First-principles data

With r2SCAN meta-GGA, we obtain for SrTiO3 (strontium titanate) [P2_1/m] a formation energy of -3.4 eV/atom. In experiments on SrTiO3 (Pm-3m), the formation enthalpy is -398.9 kcal/mol. With HSE06 hybrid DFT, we obtain for the (10-10) La5Si3O13 surface [P6_3/m] (outermost layer 2 O, subsurface SiO, from the bulk band edges) an ionization potential of 3.8 eV. Calculations on the (001) surface of NiPt3Si4 [P21/m] (ending in Si over Pt, Pt, Si, Si and Ni) with r2SCAN meta-GGA yield a work function of 5.0 eV. With HSE06 hybrid DFT, we obtain for the (10-1) SrAg2SnSe2S2 surface [C2] (outermost layer SeS, subsurface Ag, from the bulk band edges) an electron affinity of 4.4 eV.